With rVV10, we obtain for HfZrPtSe6 (space group P3m1) (+1% biaxial strain in the (0001) plane) a lowest zone-center optical phonon frequency (negative if imaginary) of 20.55 cm^-1.